According to HSE06 hybrid DFT, Os on Ga's site in wurtzite GaN (P63mc) (charge 0, spin 1/2, about Cs symmetry, nucleus: Ga with 4 N at 1.95 to 1.96 Å, 3.21 Å from the atom with the most spin) (remark: the isotropic part lacks core polarization) has a ⁶⁹Ga A-tensor eigenvalue of least magnitude of 71.8 MHz, a ⁶⁹Ga principal hyperfine coupling constant (second largest in magnitude) of 72.5 MHz and a gallium-69 hyperfine parameter along the principal axis of strongest coupling of 80.4 MHz.